With PET-MAD (a learned potential), we obtain for Cu Σ11(113) with Cl_Cu at the tight GB site (cell ×2) a grain boundary segregation energy per defect of -0.0148 eV, an EGB of 0.336 J m-2 and an excess free volume of 1.03 Å.